Simulation summary

- VCo3Zn2 (P4/mmm): PET-OMat-S (machine-learned potential) formation enthalpy -0.10 eV per atom